Simulation summary

A S(N) center (next to 4 Sc and 2 Y) in YScN₂ (No. 123) (1 of 16 replaced) was studied in PBEsol, where its theoretical gap between filled and empty levels equals 0.000 eV.